Simulation summary

Q: What does PBE give for SrHfF₆ (Cmme, orthorhombic)?
A: The formation energy per atom is -3.84 eV/atom.

Task: estimate the r2SCAN (on a learned potential's structures, which DFT didn't relax again where its forces were small, with any size correction from that potential's own relaxations) result for beta-lithium arsenate (ion: Li, by: vacancy, directions: 1).
Answer: activation energy for lithium vacancy hopping 0.58 eV

Q: What does r2SCAN+D4 give for (PCl4)(ClO4) (I-4)?
A: The theoretical density is 2.26 g/cm³ and the energy above the lowest-energy combination of other phases is 387 meV per atom.

Task: estimate the HSE06 result for paraelectric lithium tantalate.
Answer: theoretical minimum vertical gap between the valence and conduction bands 4.89 eV, theoretical density 7.41 g/cm³ and energy above the lowest-energy combination of other phases 15 meV per atom
In the lab, LiTaO3 (R3c) shows a smallest direct gap of 4.9 eV (298 K). In the lab, LiTaO3 (trigonal (3m), R3c) shows a density of 7.46 g/cm³ (single crystal).